gaseous SiMe(CF3)⁺, doublet, cation of: methyl(trifluoromethyl)silicon by ωB97X-D3(BJ) -> Hirshfeld charge on the Si atom 0.74 e, Hirshfeld charge on the methyl ligand 0.17 e, Hirshfeld charge on the trifluoromethyl ligand 0.09 e, Hirshfeld spin population on the Si atom 0.69, Hirshfeld spin population on the methyl ligand 0.13, Hirshfeld spin population on the trifluoromethyl ligand 0.18
TS1 for Si–N cleavage by H3PO4 in the SiCN cluster model Si(OH)3-NHCH3 in aqueous solution, 3 further explicit waters, etchant at 1 mol/L, associative path; at this point: Si-O forms by ωB97M-V/SMD//B3LYP-D4 -> Si-N Wiberg bond order (bond to the leaving group) 0.54, intrinsic atomic orbital charge on the central Si 1.90 e, intrinsic atomic orbital charge on the leaving N -0.64 e, Si-O Wiberg bond order (forming bond) 0.07
β-phase ZrF4(100), reaction Zr(tfac)* + 3 F* → Zr vacancy + ZrF3(tfac)(g) (tfac = trifluoroacetylacetonate) at a top Zr atom (originally bonded to 6 F), 1.54 nm² cell by HSE06-D3(BJ)//r2SCAN+rVV10 (remark: not checked against measurements) -> desorption energy of the etch product 3.81 eV
gaseous CrMe2⁻, sextet, anion of: dimethylchromium by ωB97X-D3(BJ) -> Hirshfeld charge on the Cr atom 0.06 e, Hirshfeld charge on each methyl ligand -0.53 e, Hirshfeld spin population on the Cr atom 4.76, Hirshfeld spin population on each methyl ligand 0.12
amorphous InGaZnO4 of low density (4.75 g/cm³), Zn atom (bonded to 3 O at 1.80 to 1.97 Å), defect-free, quenched sample 6 by LAK on r2SCAN geometries (remark: such values missed their lab check; a learned potential made the glass) -> quadrupole coupling C_Q of ⁶⁷Zn 52.3 MHz
amorphous mixed oxide of indium, gallium and zinc in the atomic proportions 1:3:2, O atom (bonded to 2 Ga and 1 Zn at 1.84 to 1.96 Å), defect-free, quenched sample 4 by r2SCAN with semicore states (remark: such values missed their lab check; a learned potential made the glass) -> quadrupole coupling C_Q of ¹⁷O 5.69 MHz
gas-phase dipolar dissociation e⁻ + BaI → Ba⁺ + I⁻ + e⁻ by r2SCAN-D4//ωB97X-D3(BJ) (remark: not checked against measurements; the neutral has a lower form) -> thermochemical threshold energy at 0 K 5.55 eV
O vacancy decorated with 2 H atoms near the amorphous Al2O3/amorphous InGa3Zn2O8 interface, 5.2 Å into the amorphous Al2O3 from interface 1 by hybrid DFT (HSE06) (remark: one site in one model; shallow levels aren't counted; the passivant doesn't stay bonded at the defect) -> stable charge with the Fermi level at the VBM of amorphous InGa3Zn2O8 4 e, stable charge with the Fermi level at the CBM of amorphous InGa3Zn2O8 2 e
gaseous NbI5, name: niobium pentaiodide by ωB97X-D3(BJ) -> Hirshfeld charge on the Nb atom 0.46 e, least positive Hirshfeld charge on one I atom -0.12 e, most positive Hirshfeld charge on one I atom -0.07 e
adsorbate-free TiN(100), ordered monolayer of the carboxylic acid C9H18O2 (R-COOH → RCOO* + ½ H2, R = octyl) by rev-vdW-DF2 (remark: not checked against measurements; a small difference, which magnifies errors) -> reaction energy per added molecule (on going from 3.20 to 3.74 per nm², negative if favourable) -3.6 eV, reaction energy per added molecule (on going from 3.74 to 4.48 per nm², negative if favourable) -3.0 eV
supported Sn_6 cluster on hydroxylated α-Al2O3(0001) at a bridging-OH density of 15.3 nm⁻², lowest form found, unreacted with the surface by HSE06+D3(BJ)//r2SCAN+rVV10 (remark: the same calculation in r2SCAN+rVV10 missed its lab check) -> binding energy per atom against isolated adatoms (positive if bound) 1.46 eV, binding energy per atom against free atoms (positive if bound) 2.89 eV, energy to split into adsorbed clusters of 4 and 2 atoms 2.08 eV
free-standing (100) slab of tetragonal (P42/nmc) HfO2 with 8 cation layers, indexed on a 3.6 × 3.6 × 5.2 Å cell, at +1.5% biaxial strain, bare by r2SCAN+rVV10 (remark: not checked against measurements; the film left that phase as it relaxed, and what it became depends on the search) -> mean cation Bader charge in cation layer 1 (counted from the surface, mean of both faces) 2.61 e, mean cation Bader charge in cation layer 2 (counted from the surface, mean of both faces) 2.63 e, mean cation Bader charge in cation layer 3 (counted from the surface, mean of both faces) 2.64 e, mean cation Bader charge in cation layer 4 (counted from the surface, mean of both faces) 2.65 e
V_O in a-In-Ga-Zn-O (In:Ga:Zn = 1:3:6), 154-atom sample no. 8 by hybrid DFT (HSE06) (remark: a learned potential made the glass; not checked against measurements; the RPA puts such levels lower in energy) -> transition level below conduction band (+2/0, between each charge's most stable site) 0.00 eV
gas-phase dissociative electron attachment e⁻ + NiCl2(OMe2) → NiCl(OMe2)⁻ (as loosely held pieces) + Cl by ωB97M-V//ωB97X-D3(BJ) (remark: not checked against measurements; a ground state's spin is unsure) -> thermochemical threshold energy at 0 K 3.07 eV
beta-silicon nitride, pair made of B replacing Si and B replacing Si (B_Si–B_Si), charge -1, spin 1/2, about Cs symmetry, nucleus: N with 1 B at 1.60 Å and 2 Si at 1.73 Å, 2.7 Å from the atom with the most spin, mean of 2 alike by hybrid DFT (HSE06) -> net p spin on the atom (in its PAW sphere) 0.011 electrons
La5B2N6 in C2/m, r2SCAN structure, axes b < c < a by HSE06 + Boltzmann transport with a constant mean free path (remark: the same calculation in r2SCAN missed its lab check; so anisotropic that a polycrystal's value can lie far from the mean) -> ordinary weak-field Hall coefficient at 295 K (negative if electron-like) (averaged over directions) -25.5 ×10⁻¹⁰ m³/C